Computed values

rhombohedral SrCd2Au2Al2 [R-3m, rhombohedral] | PET-OMat-S (machine-learned potential) | bulk elastic modulus: 56 GPa